DFT results

PdCoTi2 (No. 123) by r²SCAN -> states at the Fermi level 0.98 per eV per atom